DFT results

[r²SCAN+rVV10] 3R-stacked bilayer MoSe2 (AbA BcB), at +2% biaxial strain, sites lettered from the bottom, anions in capitals (remark: not checked against measurements): d_int (distance between the layers' facing atomic planes) = 3.217 angstrom, potential step (top vacuum minus bottom vacuum) = -54.8 mV, rigid-layer shear mode frequency = 16.9 cm⁻¹, rigid-layer breathing mode frequency = 28.9 cm⁻¹, energy separation of the two uppermost valence bands at the K point = 59 meV, electrostatic potential offset Δφ of the upper layer relative to the lower (averaged over atomic positions) = -53.3 mV
[optB86b-vdW] 3R-like MoSi2N4 homobilayer with the stacking sequence AbBcBbA BcCaCcB, sites lettered from the bottom, anions in capitals (remark: not checked against measurements; sensitive to the choice of valence shells): d_int (distance between the layers' facing atomic planes) = 2.988 angstrom
[rev-vdW-DF2] parallel bilayer of PtS2 on H-MoTe2 in AbA BcA stacking, sites lettered from the bottom, anions in capitals, strained to a common lattice (remark: not checked against measurements; sensitive to the choice of valence shells): d_int (distance between the layers' facing atomic planes) = 3.004 angstrom
[r²SCAN+rVV10] two-layer SnS2 slab with parallel orientation and AbC-AbC stacking order, sites lettered from the bottom, anions in capitals: d_int (distance between the layers' facing atomic planes) = 3.055 angstrom, rigid-layer shear mode frequency = 19.2 cm⁻¹, rigid-layer breathing mode frequency = 31.5 cm⁻¹